According to r2SCAN, the (110) surface of TiWN (I41md) (6.0 Å film) has a surface formation energy of 3.04 J m-2. At the LDA level, the (110) face of ZnSnBi2 (No. 122) (4.6 Å thin film) (remark: doubtful: it includes the strain energy of another functional's geometry) shows a surface formation energy of 0.44 J m-2. At the HSE06 level, the (100) face of HfZrCN (No. 119) (6.9 Å thin film) (remark: doubtful: it includes the strain energy of another functional's geometry) shows a surface formation energy of 1.67 J m-2. At the r2SCAN level, the (100) surface of Sr2In3 (Fdd2) (5.6 Å film) shows a surface formation energy of 0.66 J m-2. At the r2SCAN level, the (100) surface of Rb2CdCl2Br2 (I4/mmm) (10.4 Å film) shows a surface formation energy of 0.19 J m-2. At the vdW-DF-C09 level, the (100) face of Pt2ZnGa2 (No. 127) (6.9 Å thin film) (remark: doubtful: it includes the strain energy of another functional's geometry) shows a surface formation energy of 1.94 J m-2. According to r²SCAN+SOC, the (101) face of VMo4Si3 (No. 140) (10.7 Å thin film) (remark: doubtful: it includes the strain energy of another functional's geometry) has a surface formation energy of 2.55 J m-2. At the MACE-MPA-0 (machine-learned potential) level, the (110) face of Hf5MnFe4 (No. 123) (4.4 Å thin film) shows a surface formation energy of 1.95 J m-2.